the reaction MoOBr3* → MoOBr2* + Br* on Mo(110) precovered with 8.9 C per nm² (1.12 nm² cell) was studied in RPBE//rev-vdW-DF2 (remark: the surface itself rearranges; the layer rearranges into a higher form than its reference, and a lower one may exist; an adsorbed state may be short-lived; the layer rearranges into a lower form than its reference; the layer has a lower arrangement that the search missed; may include a further rebuilding of the surface), where its E_TS − E(separately adsorbed products) equals 1.58 eV.
Cl–H bond scission in adsorbed HCl to give adatoms on nitrogen-precovered Rh(111) (6.0 N atoms/nm²) (1.01 nm² cell) was studied in RPBE//rev-vdW-DF2 (remark: the layer rearranges into a lower form than its reference; the layer has a lower arrangement that the search missed), where its E_TS − E(separately adsorbed products) equals 0.52 eV.